## rhombohedral Y3InO6 (space group R-3)
a search for surface states (r2SCAN) results
calculated reach of empty surface states into the gap: 0.70 eV
calculated reach of filled surface states into the gap: 0.84 eV
calculated part of the gap that surface states fill: 1.54 eV

## orthorhombic LaSb3O9 (space group Cmcm)
a search for surface states (r2SCAN) results
remark: may differ on a face or cut of like energy
calculated reach of empty surface states into the gap: 0.22 eV
calculated reach of filled surface states into the gap: 0.73 eV
calculated part of the gap that surface states fill: 0.96 eV

## AlN (space group F-43m)
a search for surface states (r2SCAN) results
calculated reach of empty surface states into the gap: 0.05 eV
calculated reach of filled surface states into the gap: 0.55 eV
calculated part of the gap that surface states fill: 0.61 eV

## pyrochlore yttrium dititanate
a search for surface states (r2SCAN) results
calculated reach of empty surface states into the gap: 0.00 eV
calculated reach of filled surface states into the gap: 0.19 eV
calculated part of the gap that surface states fill: 0.19 eV